Computed values

Calculations on a loss peak (mostly the symmetric C-H stretch of CH3 bonded to Al) in the infrared difference spectrum (after less before, reacting groups only, field normal to the surface, 20 cm-1 line width) of the step AlMe2* → AlMe* + Me* (earlier: AlMe3 monomer dissociates at its bond to Me) on adsorbate-free Ru(0001) (cell area 1.0 nm²) with r2SCAN+rVV10 (remark: not checked against measurements; one Me had left the Al atom beforehand, which the equation doesn't show; other bonds also changed, which the equation doesn't show; the product may have lower forms) yield an IR intensity loss per cell (equivalent single line of the same peak height) of 4.5 km/mol.